Calculated properties

CsCl-type NiMn(110) surface (thickness t = 12.2 Å) was studied in PBEsol, where its work function equals 4.73 eV.